At the DFT (PBEsol) level, the neutral point defect Ge_Cr in CrGeO4 (I4_1md, #109) (36-atom simulation cell) shows a density of states within about 0.4 eV of the Fermi level of 0.202 states/eV per atom, a spin polarisation near the Fermi level of 99.83 %, a net spin moment of the cell of 10 μB and a largest spin moment on one atom of 1.781 μB.
At the PBEsol+SOC level, FeMn2B2 (P4/mbm, #127) shows a density of states within about 0.4 eV of the Fermi level of 0.828 states/eV per atom, a largest spin moment on one atom of 1.567 μB and a largest orbital moment on one atom, in size of 0.040 μB.
At the DFT-LDA level, Cd substituting for Cu in theta-Al2Cu (I4/mcm) (25% Cd) shows a density of states within about 0.4 eV of the Fermi level of 0.305 states/eV per atom.
At the DFT (PBEsol) level, Fe substituting for Pd in Sc2Pd2Ag (P4/mbm) (1 in 12) shows a density of states within about 0.4 eV of the Fermi level of 0.663 states/eV per atom.
According to SOGGA11, GaRu (P4/mmm, #123) (biaxially strained by -1.5% in the (001) plane) has a density of states within about 0.4 eV of the Fermi level of 0.799 states/eV per atom.
At the DFT-LDA level, the neutral point defect Te_i in Y6Sb2As3Te (P-1, #2) (36-atom simulation cell) shows a density of states within about 0.4 eV of the Fermi level of 0.238 states/eV per atom.
At the vdW-DF3-opt2 level, GeSiC3 (Cm, #8) shows a density of states within about 0.4 eV of the Fermi level of 0.136 states/eV per atom.
According to DFT-LDA, Sr3ScIn12 (P4/mmm) has a density of states within about 0.4 eV of the Fermi level of 0.535 states/eV per atom.
According to HSE06 hybrid DFT, Cu3Ni (P4/mmm, #123) has a density of states within about 0.4 eV of the Fermi level of 0.345 states/eV per atom.
At the BEEF-vdW level, the point defect Pd_Cu in CuO (P4_2/mmc, #131) (5% Pd substitution) shows a density of states within about 0.4 eV of the Fermi level of 0.567 states/eV per atom.
According to r2SCAN+D3(BJ), Al substituting for Ge (site 2 of 2) in V12SnGe3 (Pmmm) (1 in 6) has a density of states within about 0.4 eV of the Fermi level of 1.163 states/eV per atom.
At the DFT-LDA level, Sc2IrPtIn4 (Amm2) shows a density of states within about 0.4 eV of the Fermi level of 0.470 states/eV per atom.
At the TM level, Ta substituting for Sn in CoSn2 (I4/mcm) (1 in 16) shows a density of states within about 0.4 eV of the Fermi level of 0.544 states/eV per atom.
According to r2SCAN meta-GGA, the point defect Ge_Sb in Y2Sb (I4/mmm, #139) (site fraction 1/10) has a density of states within about 0.4 eV of the Fermi level of 1.006 states/eV per atom.
At the TM level, YAuSi (P31m) shows a density of states within about 0.4 eV of the Fermi level of 0.216 states/eV per atom.
At the HSE12 level, a neutral C interstitial in CaLa4Te5 (I4/m) (30-atom cell) shows a density of states within about 0.4 eV of the Fermi level of 0.358 states/eV per atom.
At the DFT (PBEsol) level, the point defect Cu_Co (next to 6 Co, 2 Ge and 3 Si) in Co7Ge3Si (P3m1, #156) (site fraction 1/21) shows a density of states within about 0.4 eV of the Fermi level of 1.082 states/eV per atom, a spin polarisation near the Fermi level of -25.17 % and a largest spin moment on one atom of 0.996 μB.
According to HSE06 hybrid DFT, Pd2Ir19Hf14Sc14 (P-1, #2) (middle impurity pair) has a density of states within about 0.4 eV of the Fermi level of 0.243 states/eV per atom.
According to MS1, Sb substituting for Bi (8-fold site) in CuHf2Bi3 (P-4m2) (1 in 12) has a density of states within about 0.4 eV of the Fermi level of 0.568 states/eV per atom.
At the optPBE-vdW level, the neutral point defect Ni_Sc in GaNi2Sc (Fm-3m, #225) (32-atom simulation cell) shows a density of states within about 0.4 eV of the Fermi level of 0.688 states/eV per atom.
At the HSE03 level, P substituting for C (site 2 of 3) in Sn2Ge7C3 (Cm) (1 in 9) shows a density of states within about 0.4 eV of the Fermi level of 0.076 states/eV per atom.
According to r2SCAN+SOC, Y8As3Te4S (R-3m, #166) has a density of states within about 0.4 eV of the Fermi level of 0.366 states/eV per atom.
According to HSE06 hybrid DFT, the point defect Si_C in Hf2MgC (R-3m, #166) (site fraction 1/13) has a density of states within about 0.4 eV of the Fermi level of 0.359 states/eV per atom.
At the r2SCAN meta-GGA level, As substituting for Ge in Sc5Ge2Te2 (Cmce) (1 in 8) shows a density of states within about 0.4 eV of the Fermi level of 0.795 states/eV per atom.